Computed values

| crystal | space group | system | method | remark | result |
|---|---|---|---|---|---|
| CuHg2BS4 | I-4 | - | r2SCAN | - | net magnetic moment μ 0.00 μB/atom |
| Ga2Ge2O7 | C2/c | - | r2SCAN | - | modulus of rigidity (G) 55 GPa; Young's modulus of elasticity 141 GPa |
| Cs2SnP2 | Ibam | - | r2SCAN+rVV10 | - | volume per atom 36.6 Å³ per atom |
| Bi3S6Sc | P2_1/m | - | r2SCAN | - | modulus of rigidity (G) 18 GPa; Young's modulus of elasticity 47 GPa |
| Fe4HfTa | P-3m1 | - | r2SCAN+rVV10, with independent particles | - | extinction coefficient κ of the film at a wavelength of 365 nm 2.90; Re(ñ) of the film at 365 nm 2.52 |
| Ag2GaInSe2Te2 | C2 | temperature: 300 | Boltzmann equation in the hybrid HSE06 | - | mean phonon thermal conductivity at room temperature from Boltzmann transport with the HSE06 hybrid functional 0.92 W m⁻¹ K⁻¹; κL along the lowest-κ direction at room temperature (HSE06, BTE) 0.83 W m⁻¹ K⁻¹; lattice thermal conductivity anisotropy ratio κ_max/κ_min at room temperature (BTE, HSE06) 1.24; mean relative phonon linewidth at room temperature (BTE, HSE06) 5.42 %; coherence fraction κC/κL at room temperature (HSE06, BTE) 10.24 % |
| K2O7W2 | P2_1/c | - | r2SCANh | without LO-TO splitting | highest-frequency Γ mode without LO–TO splitting 937 cm-1 |
| Ga2P4Sr3 | C2/c | - | r2SCAN | - | E_form -1.05 eV/atom |